DFT results

Formula	Space group	Method	Result
FeHf5Sb2	I4/mcm	r2SCAN	magnetization 0.18 T; electron spin polarisation at εF 15 %
ULiRbBr6	P-31c	r2SCAN+U	magnetization 0.068 T